Crystal, Symmetry, Method, Result
BaN, No. 12, DFT-r2SCAN, intrinsic (phonon-limited) resistivity along the easy transport direction at 300 K 43.46 μΩ-cm
LaCdGa, No. 12, DFT-PBEsol, intrinsic (phonon-limited) resistivity along the easy transport direction at 300 K 50.85 μΩ-cm; resistivity anisotropy ρ_max/ρ_min 1.69; phonon-limited electrical resistivity at 77 K from the Ziman formula 13.55 μΩ-cm; phonon-limited (1/ρ)(dρ/dT) at T = 300 K 0.344 % per K; Drude scattering time τ at 300 K 10.3 fs; PBEsol plasma energy 2.70 eV
Na8Sr, No. 139, DFT-r2SCAN, intrinsic (phonon-limited) resistivity along the easy transport direction at 300 K 6.78 μΩ-cm
ScTi2N3, No. 139, DFT-PBEsol, intrinsic (phonon-limited) resistivity along the easy transport direction at 300 K 20.56 μΩ-cm; resistivity anisotropy ρ_max/ρ_min 1.11; phonon-limited electrical resistivity at 77 K from the Ziman formula 1.67 μΩ-cm; phonon-limited (1/ρ)(dρ/dT) at T = 300 K 0.441 % per K; Drude scattering time τ at 300 K 6.2 fs; PBEsol plasma energy 5.98 eV
HgPb4, No. 166, DFT-PBEsol, intrinsic (phonon-limited) resistivity along the easy transport direction at 300 K 20.99 μΩ-cm; resistivity anisotropy ρ_max/ρ_min 1.07; phonon-limited electrical resistivity at 77 K from the Ziman formula 5.24 μΩ-cm; phonon-limited (1/ρ)(dρ/dT) at T = 300 K 0.336 % per K; Drude scattering time τ at 300 K 3.4 fs; PBEsol plasma energy 8.14 eV
CaPd2Ga, No. 194, DFT-r2SCAN, intrinsic (phonon-limited) resistivity along the easy transport direction at 300 K 9.21 μΩ-cm
Sr2CaSn2N2, No. 11, DFT-r2SCAN, intrinsic (phonon-limited) resistivity along the easy transport direction at 300 K 13.03 μΩ-cm
Sm3Cu4Ge4, No. 71, DFT-r2SCAN, intrinsic (phonon-limited) resistivity along the easy transport direction at 300 K 16.10 μΩ-cm
PrCuZn, No. 62, DFT-r2SCAN, intrinsic (phonon-limited) resistivity along the easy transport direction at 300 K 69.48 μΩ-cm
Sc3MnNi8, R3m, DFT-PBEsol, intrinsic (phonon-limited) resistivity along the easy transport direction at 300 K 30.97 μΩ-cm
Cs2PdAg2, Immm, DFT-r2SCAN, "intrinsic (phonon-limited) resistivity along the easy transport direction at 300 K 23.92 μΩ-cm; resistivity anisotropy ρ_max/ρ_min 7.72; r2SCAN electron-phonon resistivity at 77 K in the Ziman approximation 8.54 μΩ-cm; r2SCAN phonon-limited TCR at 300 K 0.339 % per K; τ_Drude (300 K, r2SCAN) 18.0 fs; plasma energy ħω_p (r2SCAN) 2.70 eV"
Sc4AsS4, No. 87, DFT-r2SCAN, intrinsic (phonon-limited) resistivity along the easy transport direction at 300 K 33.97 μΩ-cm